First-principles data

1. ferroelectric orthorhombic hafnium(IV) oxide, Hf vacancy, spin magnetic moments of 1 and 0 μB in charge states -3 and -4, respectively, metastable in charge state -4: DFT-r2SCAN (remark: one charge is never the lowest (negative U); such values missed their lab check) full width at half maximum of the emission band at 0 K for electron capture at charge -3 0.58 eV
2. β-trisilicon tetranitride (P6$_3$/m), Ti interstitial, spin magnetic moments of 2 and 1 μB in charge states 0 and -1, respectively, metastable in charge state 0: HISS (remark: one charge is never the lowest (negative U); such values missed their lab check) emission bandwidth at 0 K for hole capture by a center of charge -1 0.51 eV
3. 4H-carborundum, Ga–vacancy defect pair (Ga$_\text{Si}$–V$_\text{C}$), Si at the h site, C at the k site, total moment 1 μB for q = 0 and 0 μB for q = -1, metastable geometry for q = 0: HISS (remark: a lower electronic state was found; such values missed their lab check) emission bandwidth at 0 K for hole capture by a center of charge -1 0.42 eV
4. diamond cubic Si (Fd-3m), vacancy of Si next to interstitial Cl, net spin 0 μB at charge +1 and 1 μB at charge 0: DFT-HSE06 (remark: may be a broken-symmetry spin state; such values missed their lab check) emission bandwidth at 0 K for hole capture by a center of charge 0 0.08 eV